DFT results

Crystal & Symmetry & Theory & ion-clamped dielectric constant & Index of refraction (n) & Optical birefringence & Electronic zero-frequency reflectivity R(0) & Electronic polarizability [Å³ per formula unit] & experiment \\
\hline
BaCa$_2$V$_2$O$_8$ (barium calcium vanadium oxide) & R$\bar{3}$, #148 & HSE06 hybrid DFT & 3.54 & 1.88 & 0.013 & 0.093 & 19.4 & - \\
Sr$_2$Bi$_2$O$_5$ (strontium bismuth oxide) & Pnma, #62 & HSE06 hybrid DFT & 3.94 & 1.98 & 0.153 & 0.109 & 20.2 & - \\
SbP$_3$O$_9$ & Cc, #9 & HSE06 hybrid DFT & 2.65 & 1.63 & 0.059 & 0.057 & 16.4 & - \\
zinc telluride & P6$_4$22, #181 & HSE06 hybrid DFT & 10.1 & 3.17 & 0.322 & 0.271 & 9.14 & ZnTe (zincblende, F-43m): electronic permittivity = 7.3, refractive index = 2.7 (300 K) \\